First-principles data

PBE predicts that the (11-20) Cu2GaAlO4 surface [P-3m1, trigonal] (4.4 Å thin film) has a surface energy σ of 1.12 J m-2.
r2SCAN gives the (001) surface of CaGe [Cmcm] (3.9 Å film) a surface energy σ of 0.83 J m-2.
MACE-MPA-0 (machine-learned potential) gives the (110) bcc Fe surface [Im-3m, cubic] (17.7 Å thin film) a surface energy σ of 2.33 J m-2. When Fe (Im-3m) is measured, the mean surface energy is 1.95 J/m² (in ultra high vacuum or helium).
PBEsol+D3(BJ) gives the (0001) α-quartz SiO2 surface (5.5 Å thin film) (remark: doubtful: it includes the strain energy of another functional's geometry) a surface energy σ of 2.44 J m-2. Measurements on SiO2 (quartz, P3121) find a mean surface energy of 0.78 J/m² (powder).
PBEsol predicts that the (11-20) HgZnBiBr surface [P3m1, trigonal] (7.0 Å thin film) (remark: doubtful: it includes the strain energy of another functional's geometry) has a surface energy σ of 0.19 J m-2.
r²SCAN+rVV10 predicts that the (001) Ti2Ag surface [I4/mmm, tetragonal] (11.9 Å thin film) (remark: doubtful: it includes the strain energy of another functional's geometry) has a surface energy σ of 3.17 J m-2.
LDA predicts that the (11-20) In3P2Sb surface [P3m1, trigonal] (6.5 Å thin film) (remark: doubtful: it includes the strain energy of another functional's geometry) has a surface energy σ of 0.68 J m-2.
PBE gives the (010) TiVO4 surface [Pc, monoclinic] (4.6 Å thin film) (remark: doubtful: it includes the strain energy of another functional's geometry) a surface energy σ of 0.72 J m-2.